First-principles data

| Compound | Space group | System | Theory | Remark | Result |
|---|---|---|---|---|---|
| free pair of neutral scandium and tellurium atoms | - | lowest-lying state found, classical elastic scattering, repulsive part of the interaction, vs. relative kinetic energy | scalar-relativistic MP2 | not checked against measurements | σMT(E = 100 eV) 4.85 Å²; σMT(E = 300 eV) 2.90 Å²; σMT(E = 1000 eV) 1.46 Å²; σMT(E = 3000 eV) 0.737 Å² |
| an isolated pair of neutral Ne and Zn atoms | - | lowest electronic state found, head-on collision, by centre-of-mass energy | scalar-relativistic r²SCAN | not checked against measurements | r_min at 1000 eV 0.4179 Å; r_min at 3000 eV 0.2741 Å |
| the gas-phase dissociative ionization e⁻ + GeBrI2 → GeBrI⁺ + I + 2 e⁻ | - | - | B2GP-PLYP-D3(BJ)//ωB97X-D3(BJ) | not checked against measurements | minimum energy thermochemically required for the reaction at 0 K 10.22 eV |
| polar orthorhombic (Pca21) ZrO₂ with Zn on 3.12% of the cation sites and compensating vacancies on 1.56% of the O sites | - | 0 GPa, Zr₃₁ZnO₆₃ quasirandom supercell, single configuration, single domain, 1-axis on the long axis, 3-axis on the polarization vector as defined from cubic fluorite | HSE06 hybrid DFT | not checked against measurements | C44 82 GPa; C55 73 GPa; C66 110 GPa |
| gaseous AsHMe2 | - | name: dimethylarsine | ωB97M-V//ωB97X-D3(BJ) | - | As(4p) character of the hole left by vertical ionisation 64 %; As(4s) character of the hole left by vertical ionisation 14 %; C(2p) character of the hole left by vertical ionisation 12 %; H(1s) character of the hole left by vertical ionisation 9 %; r.m.s. radius of the orbital that loses an electron on vertical ionisation 1.7 Å |
| CaF₂ (calcium fluoride) | Fm3̄m | cubic fluorite phase, [100] tensile loading, zero lateral and shear stresses | r2SCAN meta-GGA | - | length of the most stretched F–F bond at 0% tensile strain 2.717 Å; length of the most stretched F–F bond at 1% tensile strain 2.745 Å; length of the most stretched F–F bond at 2.5% tensile strain 2.785 Å; length of the most stretched F–F bond at 5% tensile strain 2.853 Å; length of the most stretched F–F bond at 7.5% tensile strain 2.921 Å; length of the most stretched F–F bond at 10% tensile strain 2.989 Å |
| Cu2O(100) with 5.6 bridging OH per nm² (a model of copper's native oxide) | - | reaction O-H* + CoCp(CO)2 → O-Co(CO)2* + CpH (CoCp(CO)2 = dicarbonyl(cyclopentadienyl)cobalt), 1.43 nm² cell, gas at 10 Pa | transition-state theory on optB88-vdW//r²SCAN+rVV10 | r2SCAN+rVV10 missed its lab check on sticking probabilities; a structure isn't fully relaxed; its electronic state is in doubt; with estimated vibrations | log10(net TOF / s⁻¹) at 150 °C, without competing reactions -9.2; log10(net TOF / s⁻¹) at 250 °C, without competing reactions -7.7; log10(net TOF / s⁻¹) at 350 °C, without competing reactions -6.6; log10(net TOF / s⁻¹) at 450 °C, without competing reactions -5.8 |
| NH₃ precursor or reactant on a dried a-SiO₂ film surface with strained, exposed Si and 1.4 free OH/nm² | - | undissociated, 0.69 molecules/nm² | RPA+rSE@PBEsol//r²SCAN+rVV10 | the same calculation in CCSD(T)-corrected RPA+rSE missed its lab check; one small patch, and a learned potential made the glass; the surface is metastable, as it has a lower form | adsorption energy, negative when adsorption is favourable -1.55 eV |